DFT results

BiGeTe3 (R-3)
functional: the study of doping limits (r2SCAN+rVV10, against HSE06's band edges)
p-type pinning level E_pin − E_VBM: -0.34 eV

sodium zinc orthosilicate (Pc)
functional: the study of doping limits (r2SCAN, against HSE06's band edges)
p-type pinning level E_pin − E_VBM: 1.28 eV
n-type dopability limit below the conduction-band minimum (CBM): 0.51 eV

Cu2SnTeS2 (Cmc21)
functional: the study of doping limits (r2SCAN, against HSE06's band edges)
p-type pinning level E_pin − E_VBM: -0.66 eV

CuHg2InSe4 (I-42m)
functional: the study of doping limits (r2SCAN, against HSE06's band edges)
p-type pinning level E_pin − E_VBM: 0.26 eV
n-type dopability limit below the conduction-band minimum (CBM): -0.58 eV
lower of the n-type and p-type doping limits: -0.58 eV